Within DFT (r2SCAN), an O atom (bonded to 2 Ga and 1 Zn; 2.90 Å from the defect) at an O vacancy holding two H (charge 0; as two H on metals; the missing O was bonded to 2 Ga and 1 Zn; nearest metals Zn at 1.7 Å, Ga at 2.0 Å, Ga at 2.7 Å, Zn at 2.8 Å and Zn at 3.5 Å) in amorphous InGaZnO4 of low density (5.24 g/cm³) (remark: such values missed their lab check; a learned potential made the glass; includes a lasting rearrangement of the glass) is found to have a ¹⁷O quadrupole coupling C_Q (eQV_zz/h) of -5.10 MHz and a quadrupolar asymmetry of 0.72.

Within hybrid DFT (HSE06), a C interstitial in wurtzite aluminium nitride (space group P6$_3$mc, hexagonal) (lowest-energy configuration for each charge state) (remark: the spin is unsure; not checked against measurements) is found to have a (+1/0) donor level above the valence band of 2.80 eV, a pressure coefficient of ε(+1/0) − E$_V$ of -1 meV/GPa and a pressure derivative of the (+1/0) level depth below the conduction-band minimum of 45 meV/GPa.

C14 Mg$_2$Ca (cell and coordinates from the r²SCAN meta-GGA) was studied in LAK + Boltzmann transport with a constant mean free path (remark: the same calculation in r2SCAN missed its lab check), where its low-field ordinary Hall constant at 295 K for a field applied along the a direction (positive if hole-like) equals 4.21 ×10⁻¹⁰ m³/C, its R$_H$ (ordinary, B → 0, B ∥ c, T = 295 K, negative if electron-like) equals 2.49 ×10⁻¹⁰ m³/C and its ordinary R$_H$ at 295 K (low-field limit, directional average, negative if electron-like) equals 3.64 ×10⁻¹⁰ m³/C.

A Br atom (bonded to Hf, and to W of the surface; one of 2 alike) of intact adsorbed HfBr4 on bare W(110) surface (surface coverage 0.88 nm⁻²) was studied in r2SCAN+rVV10 (remark: at best metastable, as a reacted form is lower), where its internuclear distance of the bromine-hafnium bond equals 2.65 Å, its Br(adsorbate)-W(surface) bond distance equals 2.75 Å and its vertical offset Δz from the highest non-H atom of the pre-adsorption surface equals 2.9 Å.

A Ti atom (bonded to 4 I, and to O and 2 Ru of the surface) of intact adsorbed TiI4 on (2×2)-O/Ru(0001) (0.25 ML, hcp hollow) (surface coverage 0.99 nm⁻²) was studied in r2SCAN ΔSCF on r2SCAN+rVV10 geometries (remark: not checked against measurements; partly dissociated, with a bond stretched by over 18%; at best metastable, as a reacted form is lower; a bond of the surface opens; less sure for a transition metal in a compound), where its core-level Ti 2p3/2 binding-energy shift (relative to Ti bonded to 4 I in gaseous titanium tetraiodide, after adding the adsorbate-free surface's work function) equals -2.99 eV, its initial-state part of the Ti 2p3/2 shift (relative to Ti bonded to 4 I in gaseous titanium tetraiodide, after adding the adsorbate-free surface's work function) equals -0.38 eV and its final-state (screening) part of the Ti 2p3/2 shift (relative to Ti bonded to 4 I in gaseous titanium tetraiodide, after adding the adsorbate-free surface's work function) equals -2.61 eV.

Within PBEsol on r2SCAN+rVV10 geometries, a freestanding ZrO$_2$ membrane with (001) faces and 6 cation layers, derived from the polar oIII polymorph (Pca2_1) (polar axis [001], 27 Å² surface cell with 1 × (N substituted for O on the P+ surface, H⁺ adsorbed on the P− surface)) (remark: not checked against measurements) is found to have a surface energy γ (mean of both faces, relative to the crystal and free NH3 and H2O at 0 K) of 2.1 J/m², a ΔE vs. bulk m-phase (P21/c) and free NH$_3$ and H$_2$O at 0 K of 638.9 meV per cation and a polymorph energy of the bulk from which the slab was cut, measured from the monoclinic (P21/c) bulk of 52.3 meV per cation.

an adatom of S on free-standing monolayer MoS2 (2H) under 2% biaxial compression was studied in hybrid DFT (HSE06) (remark: not checked against measurements), where its neutral defect formation energy (α-sulfur reference) equals 1.18 eV, its E$_f$ (q = 0, Mo-rich) equals 2.62 eV and its E$_f$ (q = 0, S-rich) equals 1.18 eV.

monoclinic (P21/c) Hf$_{0.5}$Zr$_{0.5}$O$_2$ with Gd on 3.12% and Ga on 3.12% of cation sites and compensating vacancies on 1.56% of O sites (zero stress, one Hf$_{15}$Zr$_{15}$GdGaO$_{63}$ special quasirandom structure (SQS)) was studied in DFT (LDA) (remark: not checked against measurements), where its total energy relative to the ferroelectric orthorhombic phase (Pca21) equals -34.8 meV per formula unit.

The reaction O-H* + HfCl4 → O-HfCl3* + HCl at a full inhibitor layer of 2,2,6,6-tetramethyl-3,5-heptanedione (enol) (bound by Hthd + OH* → C11H19O2* + H2O; 1.7 per nm²), less one molecule per cell, on amorphous HfO$_2$ film surface with an areal OH density of 6.7/nm² (simulation cell cross-section 1.19 nm²) was studied in rev-vdW-DF2//r2SCAN+rVV10 (remark: not checked against measurements; one patch of a glass that a learned potential made), where its reaction energy to the fully separated products, referenced to the separated reactants equals -1.14 eV.

adsorbed Cr(CO)$_6$ on bare Cu(111) (coverage 1.14 per nm², reacted: split into CrC5O5 (on Cu) and CO (on Cu), 1 Cr-C bond opened) was studied in r2SCAN+rVV10 (remark: this method missed its lab check; other products may be lower), where its reaction energy for chemisorption from the gas, with reaction at the surface (negative = exothermic) equals -1.46 eV.

a single copper solute atom on a substitutional site 2.5 Å below the (111) surface of molybdenum was studied in RPBE on rescaled rev-vdW-DF2 geometries (remark: the same calculation in rev-vdW-DF2 missed its lab check on pure metals), where its substitutional formation energy E$_{form}$ (Cu supplied by solid copper, Mo removed to solid molybdenum) equals 1.33 eV.

The reaction Si-O + H2O → Si-OH + H-O of one molecule with one Si-O bond in fluorinated silica glass (SiOF) at 7 at.% F (simulated as Si$_{36}$F$_8$O$_{68}$) (local geometry of one site picked for low-energy transition and final states: 1.63 Å bond from the attacked Si (4 O ligands) to the leaving O (bound to 2 Si, 123° apart)) was studied in r2SCAN+rVV10 (remark: the glass is a bond-switching model), where its ΔE$_{ZPE}$ (free gas + empty glass → pre-reactive complex) equals 0.09 eV, its ΔE$_{ZPE}$ at the TS (vs. free gas + empty glass) equals 0.01 eV and its zero-point vibrational energy correction to the reaction energy (isolated molecule and bare glass as reactants) equals 0.11 eV.

Within ωB97M-V//ωB97X-D3(BJ), the gas-phase dissociative electron attachment e⁻ + AlH3(C2H4) → AlH3⁻ + C2H4 (remark: not checked against measurements) is found to have a 0 K thermochemical limit for the reaction of 0.18 eV.

The reaction SiHCl(g) + H* → SiH2Cl* (insertion in a surface bond) at a surface Si atom on H-covered 4H-SiC(0001) (0.98 nm² cell) was studied in r2SCAN+rVV10, where its ZPE contribution to the surface reaction barrier E$_a$, referenced to the adsorbed reactant equals 0.02 eV, its ZPE(TS) − ZPE(separated reactants) equals 0.04 eV, its ΔE$_{ZPE}$ of adsorption, prior to reaction equals 0.02 eV and its change in the product's energy relative to the separated reactants on including ZPE equals 0.09 eV.

Within hybrid DFT (HSE06), a Pt interstitial in β-trisilicon tetranitride (space group P6$_3$/m, hexagonal) (lowest-energy configuration for each charge state) (remark: not checked against measurements) is found to have a relaxation volume in charge state -2 with the Fermi level at the valence band maximum of 4.2 Å3, an Ω$_{rel}$ for q = -2 with E$_F$ at the conduction-band minimum of -0.3 Å3, a strain derivative of the defect formation energy, dE_f/dε, for biaxial tension in the (001) plane, q = -2, E$_F$ at the VBM of -17 meV/% and a first derivative of the defect formation energy with respect to tensile strain, [100] uniaxial stress, q = -2, Fermi level pinned at the top of the valence band of -5 meV/%.

the oxygen vacancy after F addition in the near-interface region of Al$_2$O$_3$ (amorphous) on In$_2$O$_3$(001) (bixbyite) (5.2 Å deep in a-Al$_2$O$_3$, measured from interface 1) was studied in DFT (r2SCAN) (remark: one site in one model; shallow levels aren't counted; includes a wider rearrangement of the stack), where its charge state stable throughout the bixbyite In$_2$O$_3$ bandgap equals 1 e.

the breaking of the Ge-O bond in a cluster model of GeO$_2$, Ge(OH)F$_2$-OGe(OH)$_3$, on reaction with HF in the aqueous phase (with 3 extra explicit water molecules and 1 M etchant, via an associative route) was studied in ωB97M-V/SMD//B3LYP-D4 (remark: this method missed its lab check), where its relative Gibbs energy of the pre-reactive complex (25 °C, separated reactants as zero) equals 20.4 kJ mol⁻¹, its G$_{rel}$ of the 1st intermediate (adduct, T = 25 °C, referenced to separated reactants) equals -17.9 kJ mol⁻¹, its relative free energy of TS2 at 25 °C (Ge-O bond formation, separated reactants taken as zero) equals 8.9 kJ mol⁻¹, its free energy of intermediate 2 (an adduct) with respect to the isolated reactants at 25 °C equals -18.2 kJ mol⁻¹, its ΔG(INT3, adduct) vs. separated reactants at 25 °C equals -12.7 kJ mol⁻¹ and its ΔG(INT4) vs. separated reactants (adduct, 25 °C) equals -2.9 kJ mol⁻¹.

Within r2SCAN+rVV10, rutile TiO2 ((001) film at +0.5% biaxial strain, space group I212121) (remark: not checked against measurements; its symmetry isn't settled) is found to have a strain energy referenced to the fully relaxed, stress-free cell of 2.1 meV per formula unit and a mean in-plane stress (positive for tension) of 1.9 GPa.

An O atom (bonded to 2 In and 2 Zn; 2.97 Å from the defect) at an O vacancy (charge +2; the missing O was bonded to 3 In and 1 Ga; nearest metals Ga at 2.1 Å, In at 2.5 Å, In at 2.5 Å, In at 2.6 Å and Zn at 2.8 Å) in amorphous multicomponent oxide with In, Ga and Zn cations in a mole ratio of 4:1:1 was studied in DFT (r2SCAN) (remark: such values missed their lab check; a learned potential made the glass; the sign means little, as η is near 1), where its ¹⁷O quadrupole coupling C_Q (eQV_zz/h) equals 1.46 MHz and its quadrupolar asymmetry equals 0.94.

Within HSE06 on r2SCAN geometries, an In atom (bonded to 5 O; 3.47 Å from the defect) at an O vacancy (charge +2; the missing O was bonded to 2 In and 2 Zn; nearest metals Zn at 2.2 Å, In at 2.4 Å, In at 2.5 Å, Zn at 2.7 Å and Ga at 3.4 Å) in amorphous In-Ga-Zn oxide (In:Ga:Zn = 3:1:1) (remark: such values missed their lab check, which had only other elements; a learned potential made the glass) is found to have an indium-115 quadrupolar coupling C_Q of 221 MHz.

a Si dangling bond (backed by three O) with added O near the interface of SiO2 on Si(001) (3.1 Å into the amorphous SiO2 from interface 1) was studied in DFT (r2SCAN) (remark: one site in one model; the site was built around H, so may be tight; a lower structure may be missing; the defect moves or rebonds away from this site; not checked against measurements), where its ΔE$_{rxn}$ for passivation (ref. molecular O$_2$, E$_F$ at Si midgap, neg. = exothermic) equals -4.01 eV and its passivation reaction energy (negative if exothermic) from H2O, releasing H2 (Fermi level at mid-gap of Si) equals -1.53 eV.

Within RPBE on r2SCAN geometries, Be substituting for Ta at the (112) coherent twin boundary in elemental tantalum (Ta) (space group Im$\bar{3}$m, cubic) (laterally displaced from the ideal structure) (remark: not checked against measurements; the reference site may not be converged) is found to have an E$_{seg}$ at the site nearest the fault plane, negative for binding of -0.066 eV and a minimum segregation energy among sites near the fault, negative if attractive of -0.180 eV.

the reaction SiHCl2* → SiHCl* + Cl* on Ni-terminated δ-Ni2Si(100) (axes b < a < c) was studied in RPBE//rev-vdW-DF2, where its activation energy from the adsorbed reactant equals 0.22 eV.

Within r2SCAN-D4/SMD//B3LYP-D4, the aqueous reaction of [GeF$_4$-F]⁻ with H$_3$O⁺ that splits the Ge-F bond by acid hydrolysis (with 3 extra explicit water molecules and 1 M etchant, via an associative route) (remark: this method missed its lab check) is found to have a free energy of activation ΔG$_{act}$ (25 °C, max. rise from reactants or any prior minimum) of 52.9 kJ mol⁻¹ and a log10 of the reaction rate per bond in 1/s from the Eyring equation at 25 °C with 1 M etchant of 3.5.

cyclo[CCHCHCHCH]* → cyclo[CCCHCHCH]* + H* on the Al-terminated (100) surface of RuAl was studied in rev-vdW-DF2, where its breaking C-H bond distance at the TS equals 1.83 Å, its rigid-slab imaginary frequency at the first-order saddle point, given as a positive number equals 793 1/cm, its net atomic Bader charges summed over the adsorbate in the transition state equals -2.49 e and its ZPE difference between transition state and initial state equals -0.17 eV.

An O atom (bonded to 4 Zn at 1.94 to 2.14 Å) in a-In-Zn-O (cation ratio In:Zn = 1:5) (no defects, quench #1) was studied in HSE06 on r2SCAN geometries (remark: such values missed their lab check; a learned potential made the glass), where its ¹⁷O quadrupole coupling C_Q (eQV_zz/h) equals -2.18 MHz.

Within r2SCAN+rVV10//rev-vdW-DF2, SiH$_2$Cl$_2$ on the Co/Si-terminated (100) surface of CoSi at an initial Cl coverage of 8.5 atoms nm⁻² (cell cross-section 1.17 nm^2) (remark: the slab's lower magnetic state isn't used; a rough estimate, and no saddle) is found to have an energy barrier for the molecule to penetrate the adlayer, relative to the gas phase of 0.61 eV.

A Zn atom (bonded to 4 O; 2.64 Å from the defect) at interstitial H (charge +1; as a hydroxyl; nearest metals Zn at 2.4 Å, In at 2.5 Å, Zn at 2.6 Å, In at 2.7 Å and Zn at 2.7 Å) in a-In-Zn-O (cation ratio In:Zn = 1:1) was studied in HSE06 on r2SCAN geometries (remark: such values missed their lab check; a learned potential made the glass; includes a lasting rearrangement of the glass), where its ⁶⁷Zn quadrupolar coupling constant C_Q equals 19.5 MHz.

Within rev-vdW-DF2, the band of the symmetric C-H stretch of CH3 bonded to Si (2 modes per cell) at the reacting site after the step O-H* + SiMe2(NMe2)2 → O-SiMe2(NMe2)* + HNMe2 on Q³ α-cristobalite SiO$_2$(101) surface (4.9 SiOH nm⁻²) (supercell cross-section 1.6 nm²) (remark: not checked against measurements; the product may have lower forms) is found to have an infrared band strength per cell for out-of-plane polarisation of 3.0 km/mol.

CH$_3$C(CH$_2$)OH* → CH$_3$C(CH)OH* + H* on Al/Co-terminated CoAl(110) was studied in harmonic transition-state theory on RPBE//rev-vdW-DF2, where its decadic logarithm of the forward rate coefficient in s⁻¹ at 200 °C equals 11.3, its decadic logarithm of the forward rate coefficient in s⁻¹ at 300 °C equals 11.7, its decadic logarithm of the forward rate coefficient in s⁻¹ at 400 °C equals 12.0, its common logarithm of the rate constant of the back reaction in s⁻¹ per site, at 300 °C and unit coverages equals 7.6 and its log10 γ at 300 °C, γ = reaction probability per gas-surface collision equals -3.5.

the gas-phase ion-pair formation e⁻ + nPrNH2 → C2H5⁻ + CH2NH2⁺ + e⁻ (parent molecule: propylamine) was studied in B2GP-PLYP-D3(BJ)//ωB97X-D3(BJ) (remark: not checked against measurements), where its 0 K thermochemical limit for the reaction equals 9.90 eV.

vanadium disilicide (VSi$_2$) (space group P6$_2$22, hexagonal) (stoichiometric composition) was studied in RPBE + transition-state theory with r2SCAN vibrations (remark: the same calculation in r2SCAN missed its lab check on diffusion in compounds; leaves out a mechanism that could be faster; a lower path may exist), where its Arrhenius activation energy of the c-axis mass-transport diffusion coefficient of Si (not the tracer coefficient) at 300 °C equals 2.61 eV, its log10 D_Si (cm²/s) at 100 °C, ∥ c, net transport, not tracer equals -36.4, its log10 D_Si (cm²/s) at 300 °C, ∥ c, net transport, not tracer equals -24.1 and its log10 D_Si (cm²/s) at 400 °C, ∥ c, net transport, not tracer equals -20.7.